DFT results

Crystal & Symmetry & System & Functional & Net moment [μB/atom] \\
\hline
MnCrSb$_2$ & Pnnm & cell parameters taken from CrMnAs$_2$ & LDA & 0.83 \\
NiCoFe$_4$ & Amm2 & under +0.75% shear between [010] and [100] & PBE & 2.17 \\
Ni$_3$PdCo$_3$Fe & P-4m2 & uniaxial [001] strain of +2.4% & WC & 1.21 \\
HgMnSeTe & P3m1 & - & LDA & 1.25 \\